DFT results

LAK on r2SCAN geometries predicts that an O atom (bonded to 1 Ga and 2 Zn at 1.80 to 1.97 Å) in low-density amorphous InGaZnO4 (4.75 g/cm³) (undefected host, quenched structure no. 1) (remark: such values missed their lab check; a learned potential made the glass) has an oxygen-17 quadrupolar coupling C_Q of -4.94 MHz.